First-principles data

compound	space group	system	theory	calculated E_g [eV]
HfTaV₂C₄ (hafnium tantalum vanadium carbide)	C2/m	+3% uniaxial deformation along [100]	BEEF-vdW	0.00